Calculated properties

[HSE06] ordered Hf0.5Zr0.5O2 (Pc, no. 7), W_{Hf}–Ga_{Hf} complex, polar orthorhombic phase, Hf and Zr in alternate (001) planes, charge 0, spin 1/2, about C1 symmetry, nucleus: W with 7 O at 1.89 to 2.28 Å, part of the defect and with the most spin (remark: transition-metal guests' couplings missed their lab check; the orbital term is left out, and may be large; the isotropic part lacks core polarization; in a test radical the isotropic part was over 25% off the all-electron value): axial hyperfine parameter b for ¹⁸³W (with A∥ = a + 2b) = -35.6 MHz